First-principles data

Formula & Case & Theory & Remark & Activation barrier (from an intermediate) [eV] & Reverse barrier (from the adsorbed products) [eV] \\
\hline
(2×1)-reconstructed Si(100) carrying one Cl on every dimer atom & etch step (*Si)SiCl3 + *Si-Cl → *Si-*Si + SiCl4(g), where the two that stay were already bonded before the step (SiCl4 leaving, with a neighbour's Cl; once the site has reacted with 2 Cl2; Ge in place of one of the site's Si neighbours), 1.18 nm² supercell & RPBE//r²SCAN+rVV10 & r2SCAN+rVV10 missed its lab check on barriers; includes the strain of a crowded layer; other bonds change too & 0.41 & 2.63 \\